Task: estimate the DFT-PBEsol result for AgO4VZn(100) (I-4, #82) (7.6 Å film).
Answer: electron affinity (EA) 4.83 eV

Task: estimate the TM result for Pb7S3Se4(100) (C2/m, #12) (8.6 Å film).
Answer: VBM depth below vacuum 4.51 eV

Q: What does DFT-HSE06 give for the (100) surface of Nb6WPd (I4/mmm) (9.2 Å film) (remark: doubtful: it includes the strain energy of another functional's geometry)?
A: The surface energy is 2.47 J/m2.

Task: estimate the DFT-PBEsol result for Al2AsGaInP3 (Pm, #6).
Answer: m_h* (harmonic average over directions) 0.287 m₀, Hill-averaged shear modulus G_H 40.33 GPa, Hill-averaged Young's modulus 103.0 GPa, E_mix (ref. InGa3P3As and InAl3P3As, both Pm) -1.622 meV atom⁻¹, VRH Poisson's ratio 0.277 and Vickers hardness (empirical model) 6.090 GPa

Q: What does rVV10 give for a 2D slab of AsSe2 (C2, #5) (1 layer)?
A: The electron affinity (EA) is 3.90 eV.

Q: What does MACE-MPA-0 (machine-learned potential) give for Cr2GeS6V (R3, #146)?
A: The V/N is 17.8 Å3/atom.

Q: What does HSE03 give for Co3Mn3Si2 (R3m, #160)?
A: The calculated band-gap energy is 0.00 eV.

Task: estimate the DFT-r2SCAN result for S substituting for Te (site 2 of 4) in CdZn6Se3Te4 (Cm) (1 in 12).
Answer: length of lattice vector a 7.290 Å, b 4.209 Å, c lattice constant 24.23 Å, doped-site bond distance d_avg, averaged over the 4 nearest neighbours 2.476 Å and lattice volume change on a per-atom basis -1.671 %

Task: estimate the MACE-MPA-0 (machine-learned potential) result for W4C3Si (P63/mmc).
Answer: bulk elastic modulus 276 GPa

Q: What does DFT-r2SCAN give for C2Hf3S2Sc (P3m1, #156)?
A: The mean density of states in a window of roughly ±0.2 eV centred on E_F is 0.312 states/eV per atom.

Q: What does DFT-r2SCAN give for Zr-site Mo (Mo_{Zr}) in Al4C5Zr2 (R-3m, #166) (1 in 6)?
A: The substitution energy is 2.43 eV.

Q: What does DFT-r2SCAN give for NbNi2(110) (Cmcm, #63) (7.7 Å film)?
A: The mean density of states in a window of roughly ±0.2 eV centred on E_F is 0.545 states/eV per atom.

Task: estimate the DFT-r2SCAN result for the (001) surface of HgSn3SbAs (P21/m) (8.9 Å film).
Answer: work function φ 4.25 eV

Q: What does r2SCAN+rVV10 give for 1T-tantalum disulphide?
A: The mean density of states in a window of roughly ±0.4 eV centred on E_F is 0.439 states/eV per atom.

Q: What does WC give for Hf2NiZr(110) (P4/mmm, #123) (4.5 Å film) (remark: doubtful: it includes the strain energy of another functional's geometry)?
A: The surface energy is 1.89 J/m2.

Task: estimate the TASK result for BCa2ClN2(001) (Pnma, #62) (13.4 Å film).
Answer: VBM depth below vacuum 2.55 eV